Computed values

| Formula | Symmetry | System | Functional | Remark | Result |
|---|---|---|---|---|---|
| HfZrCN | P2/m | -1.5% uniaxial strain along [001] | MACE-MPA-0 (machine-learned potential) | - | strain energy 3.830 meV atom⁻¹; σ (uniaxial, tension positive) -6.669 GPa |
| AuAg3In3Ga | Amm2, #38 | -3% isotropic strain within the (010) plane | PET-OMat-S (machine-learned potential) | - | strain energy 9.001 meV atom⁻¹; avg. in-plane stress (+ = tension) -2.085 GPa |
| ordered W0.5Mo0.5S1.5Te0.5 | P3m1, #156 | -3% isotropic strain within the (0001) plane | MACE-MPA-0+D3(BJ) (machine-learned potential) | - | strain energy 30.89 meV atom⁻¹; avg. in-plane stress (+ = tension) -9.164 GPa |
| ordered Ga0.5Al0.5Sb0.75P0.25 | P3m1, #156 | biaxially strained by +3% in the (0001) plane, cell otherwise fixed | PBEsol | - | strain energy 19.39 meV atom⁻¹; avg. in-plane stress (+ = tension) 3.739 GPa |
| BaSrIrO4 | I4mm, #107 | shear strain of +1.5% between the [110] and [001] directions | MACE-MPA-0 (machine-learned potential) | - | strain energy 0.442 meV atom⁻¹; shear stress σs 0.625 GPa |
| PtNi3Al4 | P4/mmm, #123 | +1.6% isotropic strain within the (001) plane | r²SCAN | doubtful: it includes the strain energy of another functional's geometry | strain energy 4.100 meV atom⁻¹ |
| wurtzite ZnS | P63mc | -1% uniaxial strain along [11-20] | LDA | - | strain energy 0.562 meV atom⁻¹; σ (uniaxial, tension positive) -0.961 GPa |
| SnPtS4 | P2/m, #10 | biaxially strained by +2% in the (001) plane, cell otherwise fixed | PET-OMAD-S+D3(BJ) (machine-learned potential) | - | strain energy 6.540 meV atom⁻¹; avg. in-plane stress (+ = tension) 2.661 GPa |